tetragonal AgTbSe$_{2}$ [No. 109] | r2SCAN | electron density-of-states effective mass: 0.23 m₀ | hole DOS mass: 1.69 m₀ | minimum interband spacing to the next-higher band over near-edge electron states: 0.17 eV | smallest principal value of the conduction-band effective mass tensor: 0.15 m₀ | heaviest principal electron mass: 0.30 m₀ | magnitude of the exchange splitting of the conduction band edge: 0.00 eV